Computed values

We ran rev-vdW-DF2 on the band of the O-H stretch of hydrogen-bonded OH bonded to Si (one mode per cell) at the reacting site after the step O-H* + SiPh(OMe)3 → O-SiPh(OMe)2* + MeOH on a-SiO2 with 4.1 surface OH sites per nm² (lateral cell size 1.5 nm²) (remark: one small patch, and a learned potential made the glass; the product may have lower forms) and found that its mean length of the stretching bonds is 0.990 Å. When the band of the Si-Cl stretch of Cl bonded to Si (mixed with the torsion of NH2 bonded to Si; skeletal bend at Si bonded to two C, Cl and N; one mode per cell) at the reacting site after the step N-H* + SiMe3Cl → N-SiMe2Cl* + CH4 on β-Si3N4(0001) with 6.0 NH2 and 6.0 NH per nm² (1.5 nm² cell) is calculated with HSE06-D3(BJ) (remark: the product may have lower forms), the mean length of the stretching bonds is 2.101 Å. When the band of the Si-H stretch of SiH bonded to two Si (one mode per cell) at the reacting site after the step Cl* + H* → HCl(g) (with both atoms from the first of two neighbouring top atoms that aren't dimerised (SiH-Cl and SiH-H); each site atom also has an outer H) on Si(001)-2×1 with adsorbed H on all spectator sites (lateral cell size 2.4 nm²) is calculated with r²SCAN+rVV10 (remark: the product may have lower forms), the mean length of the stretching bonds is 1.492 Å and the Cartesian force constant between the bond's two atoms (along the bond) is 16.2 eV/Å². We ran r²SCAN+rVV10 on the band of the O-H stretch of OH bonded to Mo (one mode per cell) at the reacting site after the step O-MoF5* + H2O → O-MoF4(OH)* + HF (earlier: MoF6 binds at O-H and loses F as HF) on hydroxylated α-Al2O3(0001) (15.3 bridging OH/nm²) (lateral cell size 1.4 nm²) (remark: the product may have lower forms) and found that its mean length of the stretching bonds is 0.966 Å and its Cartesian force constant between the bond's two atoms (along the bond) is 48.2 eV/Å². When the band of the Ge-O stretch of OH bonded to Ge (2 modes per cell) at the reacting site after the step O-H* + SiMe3(NMe2) → O-SiMe3* + HNMe2 on dimerized Ge(100)-(2×1) slab with one Ge–OH and one Ge–H bond per dimer (all Ge–OH on the same side of the row) (lateral cell size 1.3 nm²) is calculated with rev-vdW-DF2 (remark: the product may have lower forms), the mean length of the stretching bonds is 1.814 Å. When the band of the symmetric C-H stretch of CH3 bonded to Si (the higher in wavenumber of 2 such; one mode per cell) at the reacting site after the step O-H* + SiMe2(NMe2)2 → O-SiMe2(NMe2)* + HNMe2 on hydroxylated m-HfO2(-111) with 2.3 terminal and 2.3 bridging OH groups per nm² (lateral cell size 1.3 nm²) is calculated with PBEsol (remark: the product may have lower forms), the mean length of the stretching bonds is 1.104 Å.